DFT results

* GeMoNb2S6 [P6_3/mcm]: r2SCAN+rVV10 ΔEf -1.0 eV atom⁻¹
* La12O24Sn2SrTc [P1]: r2SCAN G 36 GPa, Young's modulus (Y) 98 GPa